formula	symmetry	case	method	remark	result
bare Pt(111)	-	surface Pt atom (bonded to H and 9 Pt; level with the adsorbate-free surface's top heavy atom; one of 6 alike) beside reacted B2H6 (split into B2H3 (on Pt) and 3 × H (on Pt)), coverage 0.94 per nm²	r2SCAN+rVV10	other products may be lower	bond length d(Pt-H) 1.83 Å; minimum bond distance r_min(Pt–Pt) 2.71 Å; maximum Pt–Pt bond length 2.85 Å
H/Ge(111) at a coverage of one H on every top-layer Ge atom	-	etch step (*Ge)3Ge(OCH3) + H2O(g) → (*Ge)2Ge(OCH3)(OH) + *GeH (H2O breaking the Ge-Ge back bond), periodic slab with a lateral area of 1.25 nm²	RPBE//r2SCAN+rVV10	r2SCAN+rVV10 missed its lab check on barriers	ΔE‡ relative to the adsorbed reactants 2.36 eV; transition-state energy relative to the separated reactants 2.28 eV; ΔE‡_rev 1.00 eV
Mg-doped antipolar o-ZrO2 (Pbca), Mg on 3.12% of cation sites, 1.56% compensating and 1.56% uncompensated V_O as fractions of O sites	-	fully relaxed, single Zr31MgO62 SQS	r2SCAN+rVV10	not checked against measurements	E − E_Pca2_1 -9.6 meV per formula unit
gallium zinc oxide (amorphous, 1 Ga per 5 Zn)	-	Ga atom (bonded to 4 O at 1.82 to 1.92 Å), pristine, quenched model 7	r²SCAN	such values missed their lab check; a learned potential made the glass	⁷¹Ga quadrupolar coupling constant C_Q 28.7 MHz; asymmetry parameter η of the electric field gradient tensor 0.18
Cl-covered In0.5Ga0.5As(110) at a coverage of 16.5 Cl atoms/nm², starting from the clean surface	-	reaction HCl(g) → Cl(surface) + 1/2 H2(g), lateral cell area of 1.46 nm²	HSE06//r2SCAN+rVV10	r2SCAN+rVV10 missed its lab check on metals; a rebuilt layer, which a real surface needn't reach; the alloy is an ordered stand-in	mean differential reaction energy over the range from zero to this coverage -0.35 eV
reaction Cu(P(CH3)3)(Cp)* → Cu(P(CH3)3)* + (Cp)* on Al-terminated θ-CuAl2(001) precovered with 6.0 C2H5 per nm²	-	simulation cell of 1.83 nm² in the surface plane	r2SCAN+rVV10//rev-vdW-DF2	the same calculation in rev-vdW-DF2 missed its lab check on clean surfaces' barriers; the saddle has no imaginary mode on a rigid slab; the surface itself rearranges; the layer rearranges into a higher form than its reference, and a lower one may exist; the search may have missed a lower arrangement of the layer; getting through the layer probably has a higher barrier	apparent activation energy relative to the gas-phase reactant 1.05 eV
Bi2O2Se	I4/mmm	(101) surface, anti-ThCr2Si2-type structure, 18.6 Å slab, relaxed in the 1×1 cell, cut between atomic planes 1.10 Å apart, with Bi outermost on both sides	r²SCAN	on a k-mesh that may miss the band edges	calculated energy gap of the slab with surface states taken into account 1.29 eV
aqueous reaction C6H5F3Si (SMILES F[Si](F)(F)c1ccccc1) + H2O → SiF3(OH) + C6H6 (SMILES c1ccccc1)	-	solutes in molecular (undissociated) form, 1 M in pure water, implicit solvation only	PBE0-D3(BJ)/SMD//B3LYP-D4	checked against only a few measurements	Gibbs free energy of reaction at 25 °C -93.8 kJ mol⁻¹
gaseous Mo(CO)5(NMe3)⁺	-	doublet, cation of: pentacarbonyl(trimethylamine)molybdenum	ωB97X-D3(BJ)	-	shortest center-to-ligand Mo-C distance 2.071 Å; longest Mo(center)–C(ligand) distance 2.100 Å; Mo–N interatomic distance 2.306 Å; min ∠C-Mo-C 84 deg; largest C–Mo–C bond angle 176 deg; smallest carbon–molybdenum–nitrogen angle 91 deg
hexagonal MoC	P-6m2	tantalum at an interstitial site	RPBE on r2SCAN geometries	not checked against measurements; it pushes an atom of Mo off its site	heat of solution of Ta from bulk tantalum 8.13 eV
amorphous Ga2O3	-	Ga atom (bonded to 4 O; 3.83 Å from the defect) at an O vacancy holding one H (charge +1; as H on metal; the missing O was bonded to 3 Ga; nearest metals Ga at 1.7 Å, Ga at 1.9 Å, Ga at 2.3 Å, Ga at 3.0 Å and Ga at 3.7 Å)	LAK on r2SCAN geometries	such values missed their lab check; a learned potential made the glass	⁷¹Ga quadrupolar coupling constant C_Q -15.1 MHz
gaseous YCl3(py)	-	name: trichloro(pyridine)yttrium	B2GP-PLYP-D3(BJ)//ωB97X-D3(BJ)	not checked against measurements	vertical ionization potential 10.70 eV; adiabatic IE 9.60 eV; electron affinity (vertical) 0.80 eV; adiabatic EA 1.34 eV; anion vertical detachment energy 1.67 eV
indium gallium oxide (amorphous, 2 In per 1 Ga)	-	In atom (bonded to 6 O at 2.11 to 2.36 Å), pristine, quenched model 4	r²SCAN	such values missed their lab check, which had only other elements; a learned potential made the glass	QCC C_Q for In-115 -104 MHz; asymmetry parameter η of the electric field gradient tensor 0.20
hydroxylated (0001) surface of α-Al2O3 with a bridging OH density of 15.3 nm⁻²	-	C atom (in C5CrO5; bonded to O and Cr; one of 5 alike) of the adsorbed product of the step Cr(CO)6 → Cr(CO)5* + CO, adsorption density 0.73 nm⁻²	HSE06 ΔSCF on r2SCAN+rVV10 geometries	its lab check passed, but had no case like this; the product may have lower forms; less sure, as electrons probably drifted into a level that the hole pulls down	C 1s BE (vs. E_vac of the adsorbate-free surface, one-point calibration to experiment) 291.84 eV
N_Si close to the Si4O5N2–Si(001) interface	-	distance from interface 1 into the Si: 7.3 Å	r²SCAN	one site in one model; one charge is only metastable; the same calculation in HSE06 missed its lab check	thermodynamic charge-state transition energy (+1/0) from the top of the silicon valence band -0.08 eV
diamond (C)	-	substitutional magnesium dopant paired with a substitutional sulfur dopant, charge +1, spin 1/2, about C3v symmetry, nucleus: S with 3 C at 1.75 Å and 1 Mg at 2.16 Å, part of the defect, 2.52 Å from the atom with the most spin	HSE06	the isotropic part lacks core polarization	isotropic hyperfine parameter a for ³³S 281 MHz; ³³S anisotropic hf interaction constant b (A_parallel = a_iso + 2b) 16.7 MHz
cubic In2O3	-	iridium atom occupying an indium lattice site, charge +2, spin 1, on the In site with 6 O at a mean 2.18 Å, about Ci symmetry, nucleus: Ir with 6 O at 1.90 to 2.02 Å, part of the defect and with the most spin	HSE06	transition-metal guests' couplings missed their lab check; much of the isotropic part may be the PAW potential's error; the PAW potential made test molecules' isotropic parts too large; the orbital term is left out, and may be large; the isotropic part lacks core polarization; in a test radical the isotropic part was over 25% off the all-electron value	iridium-193 hyperfine tensor eigenvalue closest to zero -50.9 MHz; principal ¹⁹³Ir hyperfine coupling constant (second largest in magnitude) -81.9 MHz; largest-magnitude principal value of the ¹⁹³Ir hyperfine tensor -83.0 MHz
the reaction Ru(hfac)2(CO)2* → Ru(hfac)(CO)2* + hfac* on Ru(0001) precovered with 0.6 hfac per nm²	-	1.59 nm² cell, hfac: hexafluoroacetylacetonate	rev-vdW-DF2	DFT didn't follow the whole path	Ru-O separation at the saddle point for the dissociating bond 2.22 Å; transition-state imaginary-mode wavenumber with immobile slab atoms, sign dropped 92 cm⁻¹; net Bader charge on the adsorbate in the activated complex -1.63 e; ZPE correction to the forward barrier -0.03 eV
Si(100)-(2×1), with one Br on each dimer atom	-	one impact of a neutral 25 eV Br atom, incident along the normal, aimed at a point 0.1 Å from the highest Si atom, on a line that passes 0.77 Å from Br 2.1 Å above the top and 0.10 Å from Si at the top, slab at 0 K, at the moment of the greatest force on the projectile	HSE06 on r2SCAN geometries	not checked against measurements; one trajectory, not a mean	E_pot − E_pot(slab at rest, projectile at ∞) 10.19 eV
wurtzite Al0.67Sc0.33N with Zn on 8.33% of the cation sites and Ti on 8.33% of the cation sites	-	stress-free, one quasi-random Al24Sc16Ti4Zn4N48 cell, lowest unconstrained path found for polarization reversal in 48 formula units	r2SCAN+rVV10	not checked against measurements	barrier height for polarization switching 39.1 meV per formula unit
wurtzite GaN	P63mc	Cd on Ga's site next to S on N's site, charge +1, spin 1/2, about C1 symmetry, nucleus: Ga with 4 N at 1.93 to 1.95 Å, 1.95 Å from the atom with the most spin, the lower in isotropic coupling's size of 2 such	HSE06	-	⁶⁹Ga quadrupole coupling constant 12.6 MHz; η_Q 0.40; site spin magnetisation (Voronoi-cell integration) -0.005 electrons; s-projected spin magnetization within the atom's PAW sphere -0.005 electrons; atomic p spin population ρ_p (PAW sphere) -0.008 electrons; d-orbital spin population in the atom's PAW sphere 0.009 electrons
a-Al3O3N	-	one Ne atom, lowest-energy site in one cell, centered 2.24 Å from the nearest atom of the pristine glass, shortest contact Ne–O 2.38 Å	r2SCAN+rVV10	not checked against measurements; a learned potential made the glass	solution energy (relative to the free gas, negative if bound) 0.82 eV; zero-point vibrational energy (ZPVE) correction to the solution energy 0.04 eV
reaction cyclo[CCHCHCHCHCH]* → cyclo[CCCHCHCHCH]* + H* on Ru/Si-terminated CsCl-type RuSi(110) precovered with 12.3 Si per nm²	-	simulation cell of 0.97 nm² in the surface plane	rev-vdW-DF2	not checked against measurements; the surface itself rearranges	energy change of the surface reaction, each species adsorbed on its own -0.24 eV
P_S defect in freestanding single-layer 2H-MoS2 at +4% biaxial strain	-	-	rev-vdW-DF2	a lower bound, as the guest's own compounds aren't counted; not checked against measurements	E_f (q = 0), Mo-rich, μ_P from black P 0.41 eV; E_f (q = 0), S-rich, μ_P from black P 1.68 eV
isolated cobalt adatom on the (111) surface of gold subjected to 1.5% tensile biaxial strain	-	-	r2SCAN+rVV10	not checked against measurements	lowest-barrier direction's hop activation energy 0.103 eV; surface exchange barrier 0.662 eV
β-PbF2 (111) surface	-	reaction PbCl* + F* + HCl(g) → PbCl2* + HF(g) at a top Pb atom (originally bonded to 7 F), lateral cell area of 1.35 nm²	HSE06-D3(BJ)//r2SCAN+rVV10	not checked against measurements; may include a rearrangement of the surface	ligand uptake energy (negative = exothermic) -0.49 eV
NH3-mediated Ge–Si bond hydrolysis in Ge(OH)3–SiH3 (SiGe cluster model) in water	-	3 added explicit waters, c(etchant) = 1 mol/L, along the associative path	PBE0-D3(BJ)/SMD//B3LYP-D4	this method missed its lab check; ωB97M-V's barriers for Ge and SiGe are far above those from measured etch rates	Gibbs free energy barrier at 25 °C (largest rise from the reactants or any preceding minimum) 114.8 kJ mol⁻¹; log10(k_Eyring/s⁻¹) per bond at 25 °C with 1 mol/L etchant -7.3
CuCl2(001) surface	-	reaction Cu* + 2 Cl* + 2 HNMe2(g) → Cu vacancy + Cu(NMe2)2(g) + 2 HCl(g) at a top Cu atom (originally bonded to 4 Cl), lateral cell area of 1.67 nm²	HSE06-D3(BJ)//r2SCAN+rVV10	r2SCAN+rVV10 missed its lab check on which materials etch; a lower magnetic state may exist; its electronic state is in doubt	overall reaction energy, normalised to the number of atoms removed 4.98 eV
reaction H2* + Cl* -> HCl* + H* on nickel/silicon-terminated NiSi(111) precovered with 6.9 Cl/nm²	-	simulation cell of 1.16 nm² in the surface plane	harmonic transition-state theory on rev-vdW-DF2	this method missed its lab check on clean surfaces' barriers; the layer rearranges into a higher form than its reference, and a lower one may exist	log10 k_fwd (s⁻¹ per site, unit coverages) at 200 °C 0.4; log10 k_fwd (s⁻¹ per site, unit coverages) at 300 °C 2.0; log10 k_fwd (s⁻¹ per site, unit coverages) at 400 °C 3.1; log10 of the site-normalized backward rate constant in s⁻¹ at unit coverages, 300 °C 8.6
rhombohedral LiTaO3	R3c	cleavage along the (10-11) plane, LiNbO3 prototype, corrugated fracture plane with 0.60 Å of interlocking, O termination on both faces	r²SCAN	this cut was chosen for its relaxed work, and a flat one may break fewer bonds	traction at a rigid opening displacement of 0.15 Å 16.7 GPa; traction at a rigid opening displacement of 0.3 Å 27.2 GPa; traction at a rigid opening displacement of 0.45 Å 32.9 GPa; traction at a rigid opening displacement of 0.6 Å 35.4 GPa; traction at a rigid opening displacement of 0.66 Å 35.4 GPa; traction at a rigid opening displacement of 0.8 Å 34.7 GPa
F absorbed interstitially below the ferromagnetic Ni(111) surface	-	F coverage 10.5 atoms/nm² (5 per cell), most weakly bound atom at its most stable subsurface site within 2.15 Å of the surface, the rest staying adsorbed	rev-vdW-DF2	-	maximal host-lattice displacement u_max produced jointly by all F atoms in the cell 0.99 Å; substrate deformation energy per supercell caused by all its F atoms 3.51 eV
SiH2Cl2 on hydroxylated monoclinic ZrO2(001) with 7.5 bridging OH per nm²	-	intact molecule, surface coverage 0.93 nm^-2	r2SCAN+rVV10	partly dissociated, with a bond stretched by over 18%	distortion energy of the surface on adsorption 1.23 eV; E(adsorbate in adsorbed geometry) − E(relaxed free adsorbate) 2.86 eV; adsorbate-surface interaction energy relative to the deformed fragments -6.00 eV; dispersion component of the adsorption energy from the nonlocal correlation functional -0.45 eV; change in zero-point vibrational energy on adsorption 0.05 eV; highest harmonic ν̃ of the adsorbate 2320 cm⁻¹